Computed values

Compound; Space group; Case; Method; Remark; Specific surface energy [J m⁻²]
Mn2Fe5Al; I4/mmm; (112) surface; r²SCAN; -; 2.34
V3AsO; #63; (100) slab; r²SCAN; -; 1.25
K2PbIn2O6; Cmcm; (001) surface; r²SCAN; may be polar; 1.54
Ti3Be2; #127; (201) slab; r²SCAN; -; 1.86
Sc4Bi3; #220; (211) slab; r²SCAN; -; 0.87
Ba3Sr4O7; #71; (011) slab; r²SCAN; -; 0.62
BaSn2P2; #105; (110) slab; r²SCAN+rVV10; may be polar; 0.65
Ca7Mg4PdO12; #156; (11-20) slab; r²SCAN; -; 1.00
NdMg5Ni; #63; (130) slab, no spin; r²SCAN; -; 0.87
HfZn2Al; #123; (111) slab; r²SCAN; -; 1.89
Li3AuS2; #72; (110) slab; r²SCAN+rVV10; -; 0.69
Ba2ZnO3; #15; (100) slab; r²SCAN; -; 0.72
Ba8Sr7CaTi16O48; I4/mmm; (112) surface; r²SCAN; -; 1.34
La2Sn2O7; #11; (001) slab; r²SCAN+rVV10; -; 0.91
double perovskite Ba2MgUO6; -; (110) slab; r²SCAN; -; 1.03
GaSn16(BF4)7F28; #8; (001) slab; r²SCAN+rVV10; -; 0.18
Y2Se; #63; (130) slab; r²SCAN+rVV10; -; 0.94
In3AlN4; Cm; (11-1) surface; r²SCAN; -; 1.51
AgSi15B8P8; #5; (001) slab; r²SCAN; -; 1.34
Ba2GaN; #62; (110) slab; r²SCAN; -; 0.49
Ca2Pt4Zn3; #64; (132) slab; r²SCAN; -; 1.32
Cs4BaI6; #167; (10-11) slab; r²SCAN+rVV10; -; 0.22
CoIr2; Immm; (015) surface; r²SCAN; -; 2.47
NaTaSiO5; #15; (100) slab; r²SCAN; -; 1.14
YCo3Ni2; #191; (21-31) slab; r²SCAN; -; 2.09
GaAl7O12; R-3; (12-32) surface; r²SCAN; -; 1.90
Ta4GeB; #125; (211) slab; r²SCAN; -; 2.67
Fe4AlGe; #156; (11-20) slab; r²SCAN; -; 1.47
FeAlO3; #148; (01-15) slab; r²SCAN; -; 1.65
Hf5Hg3; #140; (100) slab; r²SCAN; -; 1.79
pyrite-type CdS2; -; (511) slab; r²SCAN+rVV10; may be polar; 0.65
TiNiRh2; #123; (100) slab; r²SCAN; -; 2.56